Task: estimate the vdW-DF-C09 result for Ca2ScTaO6 (P4/mmm) (remark: doubtful: it includes the strain energy of another functional's geometry).
Answer: formation energy from the elements -3.4 eV/atom

Q: What does HSE06+D3(BJ) give for orthorhombic CP2OSe2 (P212121, No. 19) (remark: doubtful: it includes the strain energy of another functional's geometry)?
A: The formation energy from the elements is 0.6 eV/atom.

Q: What does r2SCAN give for orthorhombic Au3Ga (Pnma, No. 62) (remark: doubtful: it includes the strain energy of another functional's geometry)?
A: The formation energy from the elements is -0.1 eV/atom.

Q: What does SevenNet-0 (machine-learned potential) give for tetragonal Y12InSn3 (P4/mmm, No. 123)?
A: The formation energy from the elements is -0.4 eV/atom.

Q: What does HSE06 give for cubic MgZrRuRh (P-43m, No. 215) (remark: doubtful: it includes the strain energy of another functional's geometry)?
A: The formation energy from the elements is -0.7 eV/atom.

Task: estimate the r2SCAN+rVV10 result for VPdGa (P63/mmc) (remark: not the ground state; doubtful).
Answer: formation energy from the elements -0.3 eV/atom

Task: estimate the RPA@r2SCAN result for orthorhombic GaBNAs (Cmm2, No. 35) (remark: doubtful: it includes the strain energy of another functional's geometry).
Answer: formation energy from the elements 0.0 eV/atom

Task: estimate the r2SCAN+D3(BJ) result for triclinic C10H10F2CdN6O2 (P-1, No. 2) (remark: doubtful: it includes the strain energy of another functional's geometry).
Answer: formation energy from the elements -0.4 eV/atom